Calculated properties

| compound | space group | theory | remark | enthalpy of mixing ΔH_mix with respect to pure Im-3m tungsten and Im-3m indium [meV per atom] |
|---|---|---|---|---|
| In3W | #225 | PET-OMat-S (machine-learned potential) | doubtful: the cell and its end members may not have kept one structure | 889.6 |
| InW | #221 | PET-MAD-S 1.6 (machine-learned potential) | - | 944.9 |